DFT results

## orthorhombic ruthenium diboride, (100) surface plane, 18.5 Å slab
PET-OMat-S (machine-learned potential) results
γ_surf: 2.38 J m⁻²

## ZrSnTe4 [Cmc2_1, orthorhombic], freestanding sheet, 2 ML
MS-B86bl results
CBM depth below vacuum: 3.98 eV